First-principles data

crystal	space group	case	functional	remark	result
H-terminated Si(110) (apart from the reaction site)	-	band of the bend of SiH bonded to three Si (2 modes per cell) at the reacting site after the step SiH3* → SiH* + H2(g) (at two bonded surface atoms (Ge-SiH3 and Ge-H)), 1.3 nm² cell	r²SCAN+rVV10	the product may have lower forms	intensity-weighted band centre (harmonic) 631 cm^-1; harmonic frequency with H replaced by D 469 cm^-1
quartz (SiO2)	P3_221, #154	Ga(Si)-C(Si) associate, charge -1, C1 symmetry, local vibrational mode: the highest of 5, mainly a stretch of O-C	PBEsol at r²SCAN's lattice	its lab check passed, but had no case like this; may lie within the host's longitudinal optical band	harmonic wavenumber 1219 cm^-1